Calculated properties

NiRuO3(OH) in Cc was studied in r2SCAN, where its maximum local magnetic moment equals 1.42 μB and its volume magnetization μ_0M equals 0.00 T. monoclinic NiZr2S4 in Cm was studied in HSE06, where its calculated minimum direct band gap equals 0.75 eV. Within HSEsol, cubic La3SbSe3 in P2_13 is found to have a volume per atom of 27.3 Å^3/atom. tetragonal lanthanum vanadate (LaVO4) in I4_1/a was studied in PBE, where its crystallographic density D_x equals 5.13 g cm⁻³, its E_compound − E_competing phases equals 45 meV/atom and its atomisation energy per atom equals 6.70 eV atom⁻¹.